TiCo4Pt (F-43m)
functional: r2SCAN+SOC
remark: doubtful
density of states within about 0.2 eV of the Fermi level: 1.140 states/eV per atom
largest spin moment on one atom: 1.820 μB
largest orbital moment on one atom, in size: 0.105 μB

RbKAg2Te2 (P-3m1)
functional: DFT (PBEsol)
volume: 32.1 Å³ per atom

NbIr3 (P63/mmc)
functional: SCAN
calculated band gap: 0.00 eV

ScCu3Al2O6 (P-3m1)
functional: DFT (PBEsol)
energy of formation: -2.16 eV per atom